{"formula": "(310)-oriented monoclinic Mo2Nb6Hf surface", "sg": "C2/m, monoclinic", "xc": "DFT-r2SCAN", "work function [eV]": 4.51}
{"formula": "(10-17)-oriented rhombohedral Cr2Ti2C3 surface", "sg": "R-3m, rhombohedral", "case": "spin-restricted", "xc": "DFT-r2SCAN", "work function [eV]": 4.27}
{"formula": "(0001)-oriented trigonal Ni4Li3Si2 surface", "sg": "P-3m1, trigonal", "case": "spin-restricted", "xc": "DFT-r2SCAN", "work function [eV]": 2.60}
{"formula": "(21-30)-oriented hexagonal InCu4Mn surface", "sg": "P63mc, hexagonal", "xc": "DFT-r2SCAN", "work function [eV]": 4.29}
{"formula": "(001)-oriented tetragonal Ti4N5 surface", "sg": "I4/m, tetragonal", "xc": "DFT-r2SCAN", "work function [eV]": 3.85}
{"formula": "(219)-oriented tetragonal Mo4Ta3Ti2 surface", "sg": "I4/mmm, tetragonal", "xc": "DFT-r2SCAN", "work function [eV]": 3.94}
{"formula": "(100)-oriented orthorhombic Zr3Y2Ge4 surface", "sg": "Pnma, orthorhombic", "xc": "r2SCAN+rVV10", "work function [eV]": 3.42}
{"formula": "(001)-oriented orthorhombic AlSr3Ge2 surface", "sg": "Pnma, orthorhombic", "xc": "DFT-r2SCAN", "work function [eV]": 3.09}
{"formula": "(01-12)-oriented Al2Ti5C3 MAX phase surface", "xc": "DFT-PBEsol", "work function [eV]": 4.02}
{"formula": "CaAs2P", "sg": "P-1", "case": "(1-10) surface", "xc": "DFT-r2SCAN", "work function [eV]": 4.81}
{"formula": "(105)-oriented tetragonal Ni4Fe3 surface", "sg": "I4/mmm, tetragonal", "xc": "DFT-r2SCAN", "work function [eV]": 4.54}
{"formula": "CoAl2", "sg": "Fm-3m", "case": "(331) surface, no spin", "xc": "DFT-r2SCAN", "work function [eV]": 4.43}
{"formula": "(031)-oriented orthorhombic IrV2B2 surface", "sg": "Pnnm, orthorhombic", "xc": "DFT-PBEsol", "work function [eV]": 4.95}
{"formula": "ScNiGa5", "sg": "P4/mmm", "case": "(113) surface, no spin", "xc": "DFT-r2SCAN", "work function [eV]": 4.20}
{"formula": "(001)-oriented tetragonal BiZrY surface", "sg": "I4/mmm, tetragonal", "xc": "r2SCAN+rVV10", "work function [eV]": 2.54}
{"formula": "(02-21)-oriented rhombohedral Mo5Ta2 surface", "sg": "R-3m, rhombohedral", "xc": "DFT-r2SCAN", "work function [eV]": 3.88}
{"formula": "CoGa2Al6", "sg": "P-62m", "case": "(0001) surface, no spin", "xc": "DFT-r2SCAN", "work function [eV]": 4.22}
{"formula": "(100)-oriented tetragonal In4CuPt surface", "sg": "P4/mmm, tetragonal", "xc": "DFT-r2SCAN", "work function [eV]": 4.18}
{"formula": "(0001)-oriented rhombohedral Sc2S surface", "sg": "R-3m, rhombohedral", "xc": "r2SCAN+rVV10", "work function [eV]": 4.11}
{"formula": "(012)-oriented orthorhombic GaCsP surface", "sg": "Immm, orthorhombic", "xc": "r2SCAN+rVV10", "work function [eV]": 3.02}
{"formula": "(110)-oriented cubic BiRuHf surface", "sg": "F-43m, cubic", "xc": "DFT-r2SCAN", "work function [eV]": 4.12}
{"formula": "(001)-oriented monoclinic PtNiGe2 surface", "sg": "P21/m, monoclinic", "case": "spin-restricted", "xc": "DFT-r2SCAN", "work function [eV]": 4.58}
{"formula": "(11-20)-oriented hexagonal Cu2Co3Ce surface", "sg": "P6/mmm, hexagonal", "xc": "RPBE", "work function [eV]": 3.79}
{"formula": "(100)-oriented tetragonal GaNb4B surface", "sg": "P4/mcc, tetragonal", "xc": "DFT-r2SCAN", "work function [eV]": 4.15}